First-principles data

| crystal | case | theory | remark | quadrupole coupling C_Q of ¹⁷O [MHz] | field-gradient asymmetry η |
|---|---|---|---|---|---|
| InGaZnO4 (amorphous, low density, 4.75 g/cm³) | O atom (bonded to 1 In, 1 Ga and 1 Zn; 2.90 Å from the defect) at an O vacancy holding one H (charge +1; as H on metal; the missing O was bonded to 2 In and 1 Ga; nearest metals Ga at 1.7 Å, In at 2.1 Å, Zn at 3.3 Å, In at 3.4 Å and In at 3.6 Å) | r²SCAN | such values missed their lab check; a learned potential made the glass; includes a lasting rearrangement of the glass | 5.40 | 0.50 |